DFT results

## Ga4AlN2As3 (space group R3m), at 10 GPa
DFT-HSE06 results
N(E) within ~0.2 eV of EF: 0.047 states/eV per atom

## TiWMoCo (space group Imm2), at the lattice parameters of TiNbMoCo
DFT-r2SCAN results
N(E) within ~0.2 eV of EF: 0.724 states/eV per atom
⟨vF⟩: 3.920 10⁵ m/s
spin polarization near the Fermi level: 22.75 %
Hill shear modulus: 81.64 GPa
isotropic Young's modulus in the Voigt–Reuss–Hill (VRH) scheme: 215.7 GPa
maximum site-projected spin moment: 1.661 μB

## Hf3Ga2 (space group P4/mbm), biaxial ε∥ = +3%, (001) plane
DFT-r2SCAN results
N(E) within ~0.2 eV of EF: 0.866 states/eV per atom
mean biaxial stress (tension positive): 2.175 GPa

## V3CuN (space group Pm-3m), at the lattice parameters of Co3CuN
TASK results
N(E) within ~0.2 eV of EF: 0.795 states/eV per atom

## Sn3S5Se (space group P3m1)
rev-vdW-DF2 results
N(E) within ~0.2 eV of EF: 0.212 states/eV per atom

## Rb2NbCl6 (space group Fm-3m), at the lattice parameters of Rb2NbBr6
DFT (LDA) results
N(E) within ~0.2 eV of EF: 1.344 states/eV per atom

## Fe6GaAl (space group P4/mmm)
DFT-PBEsol results
N(E) within ~0.2 eV of EF: 0.582 states/eV per atom
spin polarization near the Fermi level: -6.54 %
Hill shear modulus: 62.68 GPa
isotropic Young's modulus in the Voigt–Reuss–Hill (VRH) scheme: 168.9 GPa
elastic stiffness c11: 205.7 GPa
elastic stiffness c12: 173.3 GPa

## Fe4NiGa2 (space group R-3m), +0.75% biaxial strain in the (0001) plane
DFT-PBEsol results
N(E) within ~0.2 eV of EF: 0.482 states/eV per atom
spin polarization near the Fermi level: 8.40 %
maximum site-projected spin moment: 2.186 μB
mean biaxial stress (tension positive): 3.190 GPa

## V2Cu (space group P-3m1)
DFT-r2SCAN results
N(E) within ~0.2 eV of EF: 1.185 states/eV per atom

## VFe8 (space group I4/mmm), biaxial ε∥ = +1.5%, (001) plane
TM results
remark: doubtful
N(E) within ~0.2 eV of EF: 0.622 states/eV per atom
spin polarization near the Fermi level: 24.51 %
maximum site-projected spin moment: 2.203 μB

## ordered Zr0.5Ti0.5PdCuAl (space group P-4m2), uniaxially strained by +0.75% along [001]
TPSS results
N(E) within ~0.2 eV of EF: 0.462 states/eV per atom

## Ge2Sn3C3 (space group Pm), uniaxially strained by +1.5% along [100]
LAK results
N(E) within ~0.2 eV of EF: 0.036 states/eV per atom
elastic strain energy: 1.725 meV per atom
σ_uniaxial (tensile > 0): 1.976 GPa

## NbMo2S3Se3 (space group P3m1), uniaxially strained by -0.5% along [1-100]
r2SCAN+D3(BJ) results
N(E) within ~0.2 eV of EF: 0.302 states/eV per atom
elastic strain energy: 0.285 meV per atom
σ_uniaxial (tensile > 0): -0.886 GPa

## Y2ScInAs4 (space group I-4m2)
DFT-r2SCAN results
N(E) within ~0.2 eV of EF: 0.103 states/eV per atom

## CoNiCu3 (space group Imm2)
DFT-r2SCAN results
N(E) within ~0.2 eV of EF: 0.522 states/eV per atom
spin polarization near the Fermi level: -31.89 %
maximum site-projected spin moment: 1.963 μB

## YRu (space group Pm-3m)
SCAN results
N(E) within ~0.2 eV of EF: 0.699 states/eV per atom
⟨vF⟩: 6.770 10⁵ m/s